First-principles data

Q: What does r²SCAN+rVV10 and r²SCAN give for 3R-MoTe2 (R3m, no. 160)?
A: The strongest Raman line is 178 cm-1, the strongest Raman line percent of area is 94, the strongest Raman line efficiency is 9100 ×10⁻⁹ per cm per sr, the total Raman efficiency is 9800 ×10⁻⁹ per cm per sr and the mean electronic permittivity is 15.49.
Experimentally, MoTe2 (2H, P63/mmc) has an electronic permittivity of 20.3 (in the basal plane, infrared reflectivity).